Computed values

- indium zinc oxide (amorphous, 1 In per 2 Zn), O atom (bonded to 1 In and 3 Zn; to 1 In and 4 Zn without the defect; 3.60 Å from the defect) at interstitial H (charge -1; as a hydroxyl; nearest metals Zn at 2.4 Å, Zn at 2.5 Å, Zn at 2.5 Å, Zn at 2.5 Å and In at 3.1 Å): DFT-r2SCAN (remark: not checked against measurements; a learned potential made the glass; it may ionize in a larger cell; metals trap two of the electrons, and in HSE06 such forms are almost never as stable as charge +1; includes a lasting rearrangement of the glass; without the cell's charged background, about 0.2 eV higher per unit of positive charge; with the core hole its sign may differ) O 1s binding energy shift in the initial-state approximation, relative to the O mean in the pristine film 0.21 eV, initial-state O 1s core-level shift (CLS) from the same atom's binding energy in the pristine structure 0.10 eV
- titanium tantalum nitride (TiTaN2) in I4_1/amd, no. 141, Sn_Ti center, an ordered alloy: PBEsol on r²SCAN geometries (remark: not checked against measurements) defect formation energy of dissolved Sn, chemical potentials fixed by bulk Sn and bulk Ti 6.87 eV
- amorphous mixed oxide of indium, gallium and zinc in the atomic proportions 1:3:6, Zn atom (bonded to 4 O; to 5 O without the defect; 3.57 Å from the defect) at interstitial H (charge -1; as a hydroxyl; nearest metals Zn at 2.2 Å, Zn at 2.4 Å, Ga at 2.4 Å, Zn at 2.7 Å and Zn at 2.8 Å): HSE06 on r²SCAN geometries (remark: such values missed their lab check; a learned potential made the glass; metals trap two of the electrons, and in HSE06 such forms are almost never as stable as charge +1; includes a lasting rearrangement of the glass) ⁶⁷Zn NQCC (C_Q) 38.7 MHz
- OH-terminated m-HfO2(-111) (terminal OH: 2.3 nm⁻², bridging OH: 2.3 nm⁻²), C atom (in C8H10O2Ru; bonded to 2 H, C and Ru; one of 2 alike) of the adsorbed product of the step Ru(dmbd)(CO)3 → Ru(dmbd)(CO)2* + CO (dmbd = 2,3-dimethylbutadiene), coverage 0.76 per nm²: r²SCAN+rVV10 (remark: the product may have lower forms) C–H bond length 1.09 Å, C-C bond distance 1.44 Å, C–Ru bond length 2.22 Å, Δz above the uppermost heavy atom of the adsorbate-free surface 1.5 Å
- amorphous In-Ga-Zn oxide (In:Ga:Zn = 2:3:1), O atom (bonded to 2 Ga and 2 Zn; to 1 In, 2 Ga and 1 Zn without the defect; 3.68 Å from the defect) at an O vacancy holding one H (charge -1; as H on metal; the missing O was bonded to 2 In, 1 Ga and 1 Zn; nearest metals In at 1.7 Å, Zn at 2.2 Å, Ga at 2.3 Å, In at 3.1 Å and Ga at 3.4 Å): DFT-r2SCAN (remark: such values missed their lab check; a learned potential made the glass; it may ionize in a larger cell; metals trap two of the electrons, and in HSE06 such forms are almost never as stable as charge +1; the sign means little, as η is near 1) ¹⁷O quadrupole coupling constant (C_Q) 2.72 MHz, EFG asymmetry parameter η 1
- amorphous mixed oxide of indium, gallium and zinc in the atomic proportions 1:2:1, O atom (bonded to 1 In, 1 Ga and 2 Zn; 3.94 Å from the defect) at interstitial H (charge -1; as H on metal; nearest metals Ga at 1.6 Å, Ga at 2.7 Å, Zn at 2.7 Å, Zn at 3.0 Å and Zn at 3.3 Å): HSE06 on r²SCAN geometries (remark: such values missed their lab check; a learned potential made the glass; usually not the lowest form at this charge) ¹⁷O quadrupole coupling constant (C_Q) -3.05 MHz
- the reaction TaCl5* → TaCl4* + Cl* on Al-terminated Al3Ta(110) precovered with 17.2 H per nm², 1.4 nm² cell: harmonic transition-state theory on RPBE//rev-vdW-DF2 (remark: the surface itself rearranges; the search may have missed a lower arrangement of the layer; may include a further rebuilding of the surface; any barrier to entering the layer is left out; may be too fast, as any rise to the separated fragments isn't counted) log10(reaction probability per collision from the gas) at 300 °C, site blocking by the layer ignored -3.7
- Zr adatom on a free-standing 1H-MoTe2 monolayer with a V_Te2 column vacancy (top and bottom Te of the same column missing), where it lands, in a periodic sheet of 61 atoms: r²SCAN+rVV10 HOMO energy referenced to vacuum at the atom-bearing face -4.68 eV, bottom empty electronic level, measured from the vacuum level on the side where the atom sits -3.83 eV
- bilayer of α-In2Se3-type Ga2Te3 (fourfold side down) in AbBcA BaAcB stacking, sites lettered from the bottom, anions in capitals: optB86b-vdW (remark: not checked against measurements; rough, as the gap is nearly or fully closed; a layer's own planes slip at some shifts, so it may keep its form only by symmetry) potential step ΔV (upper minus lower vacuum) -866.3 mV, in-plane rigid-layer mode frequency 11.6 cm^-1, LB mode frequency (rigid-layer approximation) 19.9 cm^-1
- initially clean α-MoO3(010) surface after adsorption of 1.5 HCl molecules per nm², removal of one surface atom as H2O(g), 1.29 nm² cell: HSE06//r²SCAN+rVV10 (remark: not checked against measurements; an upper bound; the slab may be too thin) minimum removal energy over the sites sampled, any ligands coming from the surface 1.17 eV
- monoclinic ZrO2 in P2_1/c, no. 14, Sr_Zr center, net spin 0 μB at charge 0 and 1 μB at charge -1, in a metastable form at charge -1: DFT-HSE06 (remark: one charge is never the lowest (negative U); from an extrapolated curve; such values missed their lab check) reorganisation energy λ for q = 0, starting at the q = -1 equilibrium geometry 2.89 eV
- gaseous SnF4(py), name: tetrafluoro(pyridine)tin: binary-encounter-Bethe (BEB) theory on G0W0 levels//ωB97X-D3(BJ) (remark: not checked against measurements) Maxwellian EII rate coefficient at kT_e = 2 eV 1.6e-16 m³/s, Maxwellian EII rate coefficient at kT_e = 3 eV 1.8e-15 m³/s, Maxwellian EII rate coefficient at kT_e = 5 eV 1.6e-14 m³/s, Maxwellian EII rate coefficient at kT_e = 10 eV 1e-13 m³/s